{"compound": "the reaction Al(Me-amd)I2* → Al(Me-amd)I* + I* on Al-terminated NiAl(100)", "system": "Me-amd: N,N'-dimethylacetamidinate", "method": "rev-vdW-DF2", "remark": "this method missed its lab check; a bond is so stretched that an adsorbate may be little more than its pieces; close to its periodic image, so may depend on the cell's size; no saddle was found on the path", "energy of the proposed path's top above the adsorbed reactant [eV]": 0.19}
{"compound": "a-InGaZnO4 model prepared by cooling at 270 K/ps", "system": "In atom (neighbours O at 2.06, 2.08, 2.12, 2.22, 2.41 and 2.44 Å; nearest metal Zn at 2.99 Å; 5.47 Å from the defect) at an O vacancy holding one H (charge 0; as H on metal; the missing O was bonded to 1 In, 1 Ga and 1 Zn; nearest metals Ga at 1.3 Å, Zn at 2.2 Å, In at 2.3 Å, In at 3.1 Å and Ga at 3.5 Å)", "method": "r2SCAN", "remark": "not checked against measurements; a learned potential made the glass; it may ionize in a larger cell; this method's Ga and In couplings were 30 to 70% too small in two measured radicals; the isotropic part lacks core polarization; this form is never the stable one in HSE06", "isotropic ¹¹⁵In hyperfine coupling [MHz]": 77.9, "principal ¹¹⁵In hyperfine value (smallest in size) [MHz]": 77.3, "principal ¹¹⁵In hyperfine value (middle in size) [MHz]": 77.5, "principal ¹¹⁵In hyperfine value (largest in size) [MHz]": 78.8}
{"compound": "(0001)-oriented β-Si3N4 with a mixed surface termination of F (6.0 per nm²) and NH (6.0 per nm²)", "system": "ligand transfer F* + In(CH3)3 → CH3* + InF(CH3)2, which hands CH3 to a top Si atom (originally bonded to 3 N and 1 F), surface area of 1.50 nm² per cell", "method": "RPBE//r2SCAN+rVV10", "remark": "r2SCAN+rVV10 missed its lab check on barriers; a higher saddle may lie on the way", "activation barrier (from the adsorbed state) [eV]": 2.25, "transition-state energy (relative to the separated reactants) [eV]": 2.45, "reverse barrier (from the adsorbed products) [eV]": 1.90, "overall barrier (largest rise from any state to a later one, desorption included) [eV]": 2.45}
{"compound": "gas-phase NiCl2 + GeH3 abstraction product complex before separation into NiCl and GeH3Cl", "system": "multiplicity = 2", "method": "r2SCAN-D4//ωB97X-D3(BJ)", "remark": "not checked against measurements", "enthalpy at 298 K relative to the separated reactants [kJ/mol]": -143.3}
{"compound": "wurtzite aluminum nitride", "space_group": "P63mc", "system": "Zn_Al–C_N complex, ground-state configuration in each charge state", "method": "DD-r2SCAN", "remark": "the spin is unsure; not checked against measurements", "lowest principal value of the elastic dipole (positive if it expands the crystal) (charge 0) [eV]": 4.4, "middle principal value of the elastic dipole (positive if it expands the crystal) (charge 0) [eV]": 11.8, "highest principal value of the elastic dipole (positive if it expands the crystal) (charge 0) [eV]": 14.2}
{"compound": "Hf–O bond cleavage in Hf(OH)3-OHf(OH)3 (a cluster model of HfO2) by HF in aqueous solution", "system": "no extra explicit H2O, [etchant] = 1 M, pathway where the new group coordinates to the metal first", "method": "r2SCAN-D4/SMD//B3LYP-D4", "remark": "this method missed its lab check; the metal has fewer neighbors than in many solids, so may react far more easily than its film; the metal may hold too few waters; ωB97M-V's barriers on metals are below measured ones; forms with a further bridge, which can be much lower, were left out", "Gibbs energy barrier at 25 °C (largest rise from the reactants or any minimum reached first) [kJ/mol]": 60.3, "log10 of the Eyring rate per bond in s⁻¹ (25 °C, 1 mol/L of etchant)": 2.2}
{"compound": "trimolybdenum silicide", "space_group": "Pm-3n", "system": "vacancy-mediated Ca diffusion, on the Mo sublattice, in a pair with one Mo vacancy", "method": "PBEsol on r2SCAN geometries", "remark": "not checked against measurements", "solute-vacancy binding energy (positive if they attract) [eV]": 1.52}
{"compound": "Ru", "space_group": "P63/mmc", "system": "adsorbed atomic Si on the (0001) surface, unreconstructed, with the B step (close-packed, with a triangular microfacet), on the vicinal (01-19) surface with terraces 10.5 Å wide on average, between A and B steps in turn, one Si per 8.1 Å of step, with Si at the step, in an fcc hollow, bonded to 2 Ru of the step's edge and 1 Ru of the terrace", "method": "PBEsol", "remark": "not checked against measurements; on a coarse k-mesh; may be a saddle", "energy above its best site at the step [eV]": 1.11}
{"compound": "aqueous cleavage of the Si-B bond of SiH2(OH)-BH3⁻ (a cluster model of boron-doped silicon) by acid hydrolysis with H3O⁺", "system": "3 additional explicit water molecules, 1 M etchant, direct pathway without adduct formation", "method": "PBE0-D3(BJ)/SMD//B3LYP-D4", "remark": "this method missed its lab check; the change with temperature is unreliable; probably too high, as the hydronium must stay beside the bond", "log10 of the Eyring rate per bond in s⁻¹ (80 °C, 1 mol/L of etchant)": 2.1, "log10 of the Eyring rate per bond in s⁻¹ (160 °C, 1 mol/L of etchant)": 2.5}
{"compound": "a-In–Ga–Zn–O with cation ratio In:Ga:Zn = 3:2:1", "system": "In atom (bonded to 5 O; to 6 O without the defect; 3.44 Å from the defect) at an O vacancy holding one H (charge -1; as H on metal; the missing O was bonded to 2 In and 2 Ga; nearest metals Ga at 1.7 Å, Ga at 1.9 Å, In at 2.9 Å, In at 3.4 Å and In at 3.4 Å)", "method": "r2SCAN", "remark": "such values missed their lab check, which had only other elements; a learned potential made the glass; it may ionize in a larger cell; metals trap two of the electrons, and in HSE06 such forms are almost never as stable as charge +1; includes a lasting rearrangement of the glass; the sign means little, as η is near 1", "quadrupole coupling C_Q of ¹¹⁵In [MHz]": -284, "field-gradient asymmetry η": 0.93}
{"compound": "carbon", "space_group": "Fd-3m", "system": "H interstitial at the perfect 60° dislocation, Burgers vector 1/2⟨110⟩, line along ⟨110⟩, glide plane (111), core structure: glide set, with a 5/7 ring and its core atoms paired along the line, one defect per 10.1 Å of line", "method": "HSE06 on r2SCAN geometries", "remark": "not checked against measurements", "most stable charge state (at the core, Fermi level at mid-gap) [e]": 0.00, "most stable charge state (in the bulk, Fermi level at mid-gap) [e]": 0.00, "transition level above the bulk valence band (+1/0, at the core) [eV]": 0.58, "transition level above the bulk valence band (0/-1, at the core) [eV]": 3.02, "transition level above the bulk valence band (+1/0, in the bulk) [eV]": 1.55, "transition level above the bulk valence band (0/-1, in the bulk) [eV]": 3.97}
{"compound": "2H-molybdenum ditelluride", "system": "La_Mo defect", "method": "r2SCAN+rVV10", "remark": "this charge state isn't settled", "distance from the La atom to its nearest neighbour, Te (charge 0) [Å]": 3.01, "displacement of the La atom from the lattice site (charge 0) [Å]": 0.04, "distance from the La atom to its nearest neighbour, Te (charge -1) [Å]": 3.01, "displacement of the La atom from the lattice site (charge -1) [Å]": 0.03}
{"compound": "HfZrO4", "space_group": "Pc", "system": "Y on Hf's site next to a vacancy of O, an ordered alloy, in its lowest form at each charge", "method": "HSE06", "remark": "not checked against measurements", "relaxation volume (charge +1, Fermi level at the valence band top) [Å³]": 5.4, "relaxation volume (charge +1, Fermi level at the conduction band bottom) [Å³]": 7.1, "slope of the formation energy with tensile biaxial strain in the (001) plane (charge +1, Fermi level at the valence band top) [meV/%]": -54, "slope of the formation energy with tensile strain under uniaxial stress along [100] (charge +1, Fermi level at the valence band top) [meV/%]": -32}
{"compound": "(CH3)3CNH2* dissociation into (CH3)3CNH* + H* on the Mo(110) surface at an acac coverage of 2.3 nm⁻²", "system": "1.75 nm² cell, acac: acetylacetonate", "method": "harmonic transition-state theory on rev-vdW-DF2", "remark": "this method missed its lab check on clean surfaces' barriers; the layer has a lower arrangement that the search missed; the barrier may be too high, as the path starts above the reactants' lowest state; any barrier to entering the layer is left out; may be too fast, as any rise to the separated fragments isn't counted", "log10 of the reaction probability per collision from the gas (300 °C, if the layer doesn't block it)": -5.5}
{"compound": "hafnium oxide", "space_group": "Pca21", "system": "Mg_Hf–Mg_Hf complex, charge -1, spin 1/2, about C1 symmetry, nucleus: Hf with 7 O at 2.04 to 2.50 Å, 3.25 Å from the atom with the most spin", "method": "PBEsol on HSE06 geometries", "remark": "this charge is never the stable one; the electron may be partly the host's own", "net spin on the atom (in its Voronoi cell) [electrons]": 0.005}
{"compound": "diamond cubic silicon", "system": "Si_i–Bi_Si complex, μ_tot(q = 0) = 1 μB, μ_tot(q = -1) = 0 μB", "method": "HISS", "remark": "it has rearranged away from the named sites; such values missed their lab check", "relaxation energy (charge 0, from the geometry of charge -1) [eV]": 0.04, "Huang Rhys factor (charge 0, from the geometry of charge -1)": 1.9, "effective phonon energy (charge 0, along the 0/-1 configuration coordinate) [meV]": 20, "relaxation energy (charge -1, from the geometry of charge 0) [eV]": 0.04, "Huang Rhys factor (charge -1, from the geometry of charge 0)": 1.9, "effective phonon energy (charge -1, along the 0/-1 configuration coordinate) [meV]": 20}
{"compound": "isolated slab with 6 metal-atom layers built from bulk non-polar Pbcn ZrO2 in the (100) orientation", "system": "Miller indices referred to a 5.0 × 5.6 × 5.2 Å cell, NH substituted for O, 1 per 29 Å² surface cell on each side", "method": "one-shot HSE06 on r2SCAN+rVV10 orbitals and geometries", "remark": "not checked against measurements; the Pbcn crystal isn't quite a minimum; the bare film is only metastable; it may have no barrier to the lower form; only metastable", "energy change from the bare film (per O replaced by NH, taking up NH3 and giving off H2O, negative if favorable) [eV]": 0.749}
{"compound": "amorphous In-Ga-O with In:Ga = 1:2", "system": "O atom (bonded to 2 In and 1 Ga; 2.65 Å from the defect) at interstitial H (charge +1; as a hydroxyl; nearest metals Ga at 2.3 Å, Ga at 2.4 Å, In at 2.8 Å, Ga at 3.0 Å and Ga at 3.0 Å)", "method": "r2SCAN", "remark": "such values missed their lab check; a learned potential made the glass; the sign means little, as η is near 1", "quadrupole coupling C_Q of ¹⁷O [MHz]": 4.96, "field-gradient asymmetry η": 0.90}
{"compound": "adsorbed SiH4 on the Si-terminated (111) surface of C54-phase TiSi2 at a CH3 precoverage of 10.3 nm⁻²", "system": "in-plane cell area 1.36 nm²", "method": "optB88-vdW//rev-vdW-DF2", "remark": "the same calculation in rev-vdW-DF2 missed its lab check on clean surfaces; the surface itself rearranges; the layer has a lower arrangement that the search missed; may include a further rebuilding of the surface", "adsorption energy (negative if bound) [eV]": -0.30}
{"compound": "gaseous Co(iPr-amd)", "system": "name: (N,N'-diisopropylacetamidinato)cobalt", "method": "G0W0@ωB97X-D3(BJ)//ωB97X-D3(BJ)", "remark": "not checked against measurements", "binding energy of occupied level 19 (counted from the highest, with levels of like energy grouped) [eV]": 12.5, "binding energy of occupied level 20 (counted from the highest, with levels of like energy grouped) [eV]": 13.4, "binding energy of occupied level 21 (counted from the highest, with levels of like energy grouped) [eV]": 13.6, "binding energy of occupied level 22 (counted from the highest, with levels of like energy grouped) [eV]": 14.0, "binding energy of occupied level 23 (counted from the highest, with levels of like energy grouped) [eV]": 14.4, "binding energy of occupied level 24 (counted from the highest, with levels of like energy grouped) [eV]": 15.0}
{"compound": "sapphire (alumina)", "system": "C_Al defect, μ_tot(q = 0) = 1 μB, μ_tot(q = -1) = 0 μB", "method": "r2SCAN", "remark": "it has rearranged away from the named sites; such energies were too low in their lab check", "vertical emission energy if radiative (electron capture at charge 0) [eV]": 0.27, "vertical photoionization energy (electron release from charge -1) [eV]": 5.59, "vertical emission energy if radiative (hole capture at charge -1) [eV]": 1.56, "vertical photoionization energy (hole release from charge 0) [eV]": 6.88}
{"compound": "a-SiO2 surface at a coverage of 4.1 OH/nm²", "system": "band of the Si-O stretch of O bonded to Hf and Si (mixed with the bend of OH bonded to Hf and Si; Si-O stretch of OH bonded to Si; the lower in wavenumber of 2 such; one mode per cell) at the reacting site before the step O-H* + (O)2HfCl2* → (O)3HfCl* + HCl (earlier: HfCl4 binds at O-H and loses Cl as HCl, then the grafted group loses Cl as HCl to another O-H), in-plane cell area of 1.5 nm²", "method": "rev-vdW-DF2", "remark": "one small patch, and a learned potential made the glass", "mean length of the stretching bonds [Å]": 1.616}
{"compound": "2×1-reconstructed 3C-SiC(001) surface, otherwise fully H-terminated", "system": "reaction F* + H* → HF(g) (recombinative desorption) at the two atoms of one dimer (Si-F and Si-H), A = 1.52 nm² per surface cell", "method": "r2SCAN+rVV10", "zero-point correction to the reaction energy (to the separated products) [eV]": -0.08}
{"compound": "Ni2Al3", "space_group": "P-3m1", "system": "Br migration by the interstitial mechanism, at rest Br takes a site of Ni and pushes that atom out, in the fastest direction, within the (001) plane, under 1 bar of Br2, as if the solution stayed dilute and no compound formed", "method": "PBEsol + harmonic transition-state theory on rescaled r2SCAN geometries and vibrations", "remark": "not checked against measurements; the lowest interstitial has a host atom off its site, which may take a high barrier to reach; one saddle of the network is mostly a move of host atoms, with an assumed prefactor; reaching this path from the most stable site may cost more", "log10 of the permeability in atoms/(m s) (100 °C)": -31.2, "log10 of the permeability in atoms/(m s) (400 °C)": -9.5, "log10 of the permeability in atoms/(m s) (800 °C)": 0.6}
{"compound": "first intermediate in the aqueous cleavage of the Si-O bond of Si(OH)2F-OH by F⁻ with NH4⁺", "system": "3 further explicit waters, etchant at 1 mol/L, its parts already together, associative path; at this point: adduct", "method": "B3LYP-D4/C-PCM", "Si-O distance (bond to the leaving group) [Å]": 1.682}
{"compound": "twofold-coordinated N with a dangling bond (bonded to two Si) near Si3N4/GaN interfaces on polar GaN faces", "system": "1.8 Å into amorphous Si3N4 from interface 2 (N face, (000-1), of GaN)", "method": "HSE06", "remark": "one site in one model; shallow levels aren't counted", "stable charge with the Fermi level at the VBM of GaN [e]": 0.00, "stable charge with the Fermi level at the CBM of GaN [e]": -1}
{"compound": "a-In–Ga–Zn–O with cation ratio In:Ga:Zn = 2:1:2", "system": "In atom (bonded to 5 O; 3.66 Å from the defect) at an O vacancy (charge +2; the missing O was bonded to 2 In and 1 Zn; nearest metals In at 2.3 Å, Zn at 2.6 Å, Zn at 2.8 Å, In at 2.9 Å and Zn at 3.2 Å)", "method": "r2SCAN", "remark": "not checked against measurements; a learned potential made the glass; without the cell's charged background, about 0.2 eV higher per unit of positive charge; with the core hole its sign may differ", "initial-state In 1s binding-energy shift (relative to its element's mean in the defect-free film) [eV]": 0.51, "initial-state In 1s binding-energy shift (relative to the same atom without the defect) [eV]": 0.35}
{"compound": "a-In–Ga–Zn–O with cation ratio In:Ga:Zn = 5:1:3", "system": "O atom (bonded to 3 In and 1 Zn; 2.79 Å from the defect) at an O vacancy (charge +2; the missing O was bonded to 2 In and 2 Zn; nearest metals In at 2.1 Å, Zn at 2.4 Å, In at 2.5 Å, Zn at 2.7 Å and Zn at 2.9 Å)", "method": "HSE06 on r2SCAN geometries", "remark": "such values missed their lab check; a learned potential made the glass; includes a lasting rearrangement of the glass; the sign means little, as η is near 1", "quadrupole coupling C_Q of ¹⁷O [MHz]": 2.62}
{"compound": "TiSi", "space_group": "Pnma", "system": "randomly placed F atoms on Si sites, 6.2 per 100 lattice sites, or 12% of the Si sites", "method": "LDA on PBEsol geometries", "remark": "many defects may have changed form on relaxing", "density of states at the Fermi level [states/(eV atom)]": 0.48}
{"compound": "a-In–Ga–Zn–O with cation ratio In:Ga:Zn = 2:1:3", "system": "O atom (bonded to 2 In and 1 Ga; 2.47 Å from the defect) at an O vacancy holding two H (charge 0; as two H on metals; the missing O was bonded to 3 In and 1 Zn; nearest metals In at 2.0 Å, Zn at 2.3 Å, In at 2.5 Å, In at 2.5 Å and Zn at 2.6 Å)", "method": "HSE06 on r2SCAN geometries", "remark": "such values missed their lab check; a learned potential made the glass", "quadrupole coupling C_Q of ¹⁷O [MHz]": 4.86}
{"compound": "ZnTe", "space_group": "F-43m", "system": "Ge on Te's site, charge -2, no free-carrier scattering, 1e20 defects/cm³", "method": "PBEsol (partly with r2SCAN force constants) + T-matrix and Boltzmann transport", "remark": "the same calculation in r2SCAN missed its lab check on dopants that give free carriers; the defect's scattering is probably a little low; the change in the bonds probably reaches beyond the atoms calculated", "mean phonon-defect scattering rate from the force-constant change alone (0.5 THz) [ns⁻¹]": 0.038, "mean phonon-defect scattering rate from the force-constant change alone (1 THz) [ns⁻¹]": 2.9, "mean phonon-defect scattering rate from the force-constant change alone (1.5 THz) [ns⁻¹]": 62, "mean phonon-defect scattering rate from the force-constant change alone (2 THz) [ns⁻¹]": 43}
{"compound": "zinc-blende InP", "space_group": "F-43m", "system": "C on P's site next to C on P's site, charge +1, spin 1/2, about Cs symmetry, nucleus: C with 1 C at 1.26 Å and 3 In at 2.34 to 2.57 Å, part of the defect, 5.12 Å from the atom with the most spin", "method": "HSE06", "remark": "this charge is never the stable one", "isotropic ¹³C hyperfine coupling a [MHz]": -1.06, "axial ¹³C hyperfine coupling b (A∥ = a + 2b) [MHz]": 0.00, "net spin on the atom (in its Voronoi cell) [electrons]": -0.001, "net p spin on the atom (in its PAW sphere) [electrons]": -0.001}